compound; symmetry; system; theory; result
Rb3RhH6; Fm-3m, #225; -; HSE; computed E_gap 4.56 eV
ZnInGaTe4; I-4; start: r²SCAN; G₀W₀@r2SCAN; "minimum over k of E_c(k) − E_v(k) in r2SCAN-based G0W0 1.68 eV; difference between the direct and fundamental band gaps (G0W0 from r2SCAN) 0.00 eV"